DFT results

* Ca2LaMoO6 in P-1: r2SCAN+U nearest neighbours (Mo–O) 1.92 Å, nearest neighbours (Ca–O) 2.28 Å, nearest neighbours (La–O) 2.40 Å